Calculated properties

A surface Si atom (bonded to 3 N, and to C of the adsorbate; 0.2 Å below the adsorbate-free surface's top heavy atom) beside reacted SiH(NMe2)3 (split into C6H18N3Si (on N and Si) and H (on N)) on bare (0001) β-Si3N4 (coverage 0.67 per nm²) was studied in r2SCAN on r2SCAN+rVV10 geometries (remark: the surface is metastable, as it has a lower form; other products may be lower), where its Q_Bader of Si (ground state) equals 2.98 e and its Si Bader charge (core-hole state, incl. hole charge) equals 2.65 e.
A surface Si atom (bonded to Si and 2 Ge, and to Cl of the adsorbate; 0.6 Å below the adsorbate-free surface's top heavy atom) beside intact adsorbed Si2Cl6 on buckled-dimer Si0.5Ge0.5(100)p(2×2) surface without adsorbates (coverage 0.82 per nm²) was studied in r2SCAN on r2SCAN+rVV10 geometries (remark: one random arrangement of the alloy; at best metastable, as a reacted form is lower), where its Q_Bader of Si (ground state) equals 0.41 e and its Si Bader charge (core-hole state, incl. hole charge) equals -0.32 e.
A Si atom (bonded to H and 3 N) of intact adsorbed SiH(NMe2)3 on bare anatase-phase TiO2 (101) substrate (coverage 0.86 per nm²) was studied in r2SCAN on r2SCAN+rVV10 geometries (remark: at best metastable, as a reacted form is lower), where its Q_Bader of Si (ground state) equals 2.93 e, its Si Bader charge (core-hole state, incl. hole charge) equals 2.59 e and its number of electrons gained by the adsorbate on core-hole formation from Bader analysis, which overestimates the charge transfer equals 0.16.
A Si atom (in SiH; bonded to H, and to 3 Pt of the surface; one of 2 alike) of reacted Si2H6 (split into 2 × SiH (on Pt) and 4 × H (on Pt)) on bare Pt(111) slab (coverage 0.94 per nm²) was studied in r2SCAN on r2SCAN+rVV10 geometries (remark: other products may be lower), where its Q_Bader of Si (ground state) equals 2.11 e, its Si Bader charge (core-hole state, incl. hole charge) equals 0.74 e, its number of electrons gained by the adsorbate on core-hole formation from Bader analysis, which overestimates the charge transfer equals 2.03 and its range of initial-state Si 2p3/2 core-level shifts among like atoms (max − min) equals 0.11 eV.
A surface Si atom (bonded to O and 2 Si, and to C of the adsorbate; 1.4 Å below the adsorbate-free surface's top heavy atom) beside reacted C2H2 (inserted into a surface Si-Si bond) on Si(100)-2×1 surface saturated with H–Si–Si–OH dimers, all oriented the same way within a row (coverage 0.85 per nm²) was studied in r2SCAN on r2SCAN+rVV10 geometries (remark: the surface is metastable, as it has a lower form; other products may be lower), where its Q_Bader of Si (ground state) equals 1.55 e and its Si Bader charge (core-hole state, incl. hole charge) equals 0.52 e.
Within r2SCAN on r2SCAN+rVV10 geometries, a surface Si atom (bonded to 4 Ni and Si, and to S of the adsorbate; 0.1 Å above the adsorbate-free surface's top heavy atom; one of 2 alike) beside intact adsorbed SF4 on NiSi(010) (clean surface, Pnma indexing, b = shortest axis) (coverage 0.89 per nm²) (remark: the thin slab distorts; the surface is metastable, as it has a lower form; at best metastable, as a reacted form is lower) is found to have a Q_Bader of Si (ground state) of 0.51 e, a Si Bader charge (core-hole state, incl. hole charge) of -0.32 e and a range of initial-state Si 2p3/2 core-level shifts among like atoms (max − min) of 0.05 eV.
A Si atom (in SiH3; bonded to 3 H, and to O of the surface) of the adsorbed product of the step O-H* + SiH3(NiPr2) → O-SiH3* + HNiPr2 on hydroxylated monoclinic (-111) HfO2 with surface densities of 2.3 × 10¹⁴ cm⁻² terminal OH, 2.3 × 10¹⁴ cm⁻² bridging OH and 2.3 × 10¹⁴ cm⁻² H2O (coverage 0.76 per nm²) was studied in r2SCAN on r2SCAN+rVV10 geometries (remark: the product may have lower forms), where its Q_Bader of Si (ground state) equals 2.79 e, its Si Bader charge (core-hole state, incl. hole charge) equals 2.23 e and its number of electrons gained by the adsorbate on core-hole formation from Bader analysis, which overestimates the charge transfer equals 0.35.
A vacant C site next to a Sc atom occupying a Si lattice site in 4H-SiC (4H polytype, charge +1, on the C site with 4 Si at 1.88 to 1.90 Å and the Si site with 4 C at 1.88 to 1.89 Å) was studied in r²SCAN (remark: the vacancy's electrons may be shared out unevenly), where its avg. Bader charge (3 Si sites, 2.4 Å from defect center) equals 2.13 e, its avg. Bader charge (3 C sites, 2.6 Å from defect center) equals -2.60 e, its Bader charge on a single C atom at 2.8 Å from the defect centre equals -2.67 e, its Bader charge on a single C atom at 3.1 Å from the defect centre equals -2.69 e, its avg. Bader charge (3 C sites, 3.2 Å from defect center) equals -2.69 e and its avg. Bader charge (2 Si sites, 3.3 Å from defect center) equals 2.74 e.
A Si atom (bonded to 2 N and 2 C) of intact adsorbed SiMe2(NMe2)2 on bare Pd(111) slab (coverage 0.95 per nm²) was studied in r2SCAN on r2SCAN+rVV10 geometries, where its Q_Bader of Si (ground state) equals 2.90 e, its Si Bader charge (core-hole state, incl. hole charge) equals 2.30 e and its number of electrons gained by the adsorbate on core-hole formation from Bader analysis, which overestimates the charge transfer equals 0.50.
Within r²SCAN, a P atom occupying a Si lattice site next to a F atom occupying an O lattice site in zircon-type ZrSiO4 (charge 0) is found to have a Bader charge on a single Si atom at 3.6 Å from the defect centre of 3.14 e, a Bader charge on a single O atom at 3.7 Å from the defect centre of -1.44 e, an avg. Bader charge (3 O sites, 3.8 Å from defect center) of -1.47 e, an avg. Bader charge (2 O sites, 5.3 Å from defect center) of -1.46 e and a Bader charge on a single Zr atom at 5.8 Å from the defect centre of 2.74 e.
A surface Si atom (bonded to 3 Co and 2 Si, and to Br and Ti of the adsorbate; 0.1 Å below the adsorbate-free surface's top heavy atom) beside reacted TiBr4 (split into Br3Ti (on Co and Si) and Br (on Co and Si)) on clean Si-Co-Si trilayer-terminated CoSi2(111) (coverage 0.91 per nm²) was studied in r2SCAN on r2SCAN+rVV10 geometries (remark: other products may be lower), where its Q_Bader of Si (ground state) equals 0.66 e and its Si Bader charge (core-hole state, incl. hole charge) equals -0.29 e.